According to r2SCAN+rVV10, Pnma GeSe(100) on P42/m La2Pd2O5(111) has a work of separation of 1.23 J/m2, a minimum atom–atom distance between film and substrate of 1.75 Å and a dipole potential step across the interface of 0.690 eV.

According to r2SCAN+rVV10, Fm-3m ThN(111) on P63/mmc Tc(0001), fit 3 has a work of separation of 3.79 J/m2, a minimum atom–atom distance between film and substrate of 2.78 Å and a contact potential difference V_CPD of -1.04 eV.

According to r2SCAN+rVV10, Fd-3m Ge(111) covered by C2/m MgMoO4(010) has a work of separation of 0.349 J/m2, a minimum atom–atom distance between film and substrate of 2.00 Å and a dipole potential step across the interface of -0.844 eV.

According to r2SCAN+rVV10, C2/c Nb2O5(100) covered by P-3m1 Ta2C(01-11) has a minimum atom–atom distance between film and substrate of 1.97 Å and a dipole potential step across the interface of -0.939 eV.

At the HSE06 with spin–orbit coupling level, In0.375Ga0.625As/InAs0.5625P0.4375 on InP(001) shows a barrier height for electrons going from In0.375Ga0.625As to InAs0.5625P0.4375 of 0.0352 eV, a barrier height for holes going from In0.375Ga0.625As to InAs0.5625P0.4375 of 0.130 eV, a calculated Eg(In0.375Ga0.625As) of 0.602 eV and a calculated Eg(InAs0.5625P0.4375) of 0.767 eV.

At the r2SCAN+rVV10 with HSE06 band edges level, R-3m BaGeF6(01-12)/P4mm BaTiO3(110) shows a barrier height for holes going from BaGeF6 to BaTiO3 of -3.87 eV and a barrier height for electrons going from BaTiO3 to BaGeF6 of 1.40 eV.

According to r2SCAN+rVV10, Im-3m K(110) covered by P-3m1 TiSe2(0001), lattice match 2 has a work of separation of 1.16 J/m2, a minimum atom–atom distance between film and substrate of 2.99 Å and a contact potential difference V_CPD of 3.05 eV.

At the r2SCAN+rVV10 level, 1L-phosphorene/1L-BiTeBr (remark: unreliable, as it has next to no gap) shows a binding energy Eb of 12.8 meV/Å², an interlayer separation of 3.44 Å and an interlayer dipole step of 0.000900 eV.